Calculated properties

We ran r²SCAN on niobium gallium carbide MAX phase (P6$_3$/mmc) and found that its net moment is 0.00 μB per atom.
We ran r2SCAN+rVV10 on Ca3Hg2Se5 (I-4m2) and found that its net moment is 0.00 μB per atom.
We ran HSE06 on NiIn$_7$V$_8$O$_{32}$ (C2/m) (remark: the magnetic order is undecided) and found that its net moment is 0.02 μB per atom.
We ran r2SCAN+U on CeCrF$_6$ (Fm$\bar{3}$m) (remark: the magnetic order is undecided) and found that its net moment is 0.00 μB per atom.
When BaPbSi2O6 (Cmcm) is calculated with r2SCAN+rVV10, the net moment is 0.00 μB per atom.
When BaGa$_2$Te$_2$Se$_2$ (Cccm) is calculated with r2SCAN+rVV10, the net moment is 0.00 μB per atom.
When Na$_2$ZnSe$_2$ (Ibam) is calculated with HSE06, the net moment is 0.00 μB per atom.
When Li$_4$Ni$_3$V$_3$Sb$_2$O$_{16}$ (C2/m) is calculated with r2SCAN+U, the net moment is 0.04 μB per atom.
We ran r2SCAN+rVV10 on Nb5B6 (Cmmm) and found that its net moment is 0.00 μB per atom.
When Hf3SnO8 (P2) is calculated with HSE06, the net moment is 0.00 μB per atom.
When ZrNi$_5$B$_2$ (Immm) is calculated with r²SCAN, the net moment is 0.00 μB per atom.
When K$_3$AuSn$_4$ (Pmmn) is calculated with r²SCAN, the net moment is 0.00 μB per atom.
We ran r²SCAN on Dy$_3$Rh$_2$In$_3$ (P$\bar{6}$2m) (remark: 4f moments left out) and found that its net moment is 0.00 μB per atom.
When MnRh2O4 (Fd-3m) is calculated with r2SCAN+U+rVV10, the net moment is 0.00 μB per atom.
When Ti$_7$Si(CO$_3$)$_{16}$ (P$\bar{1}$) is calculated with r2SCANh, the net moment is 0.00 μB per atom.
We ran r2SCAN+rVV10 on Ga$_7$AlAs$_8$ (F$\bar{4}$3m) and found that its net moment is 0.00 μB per atom.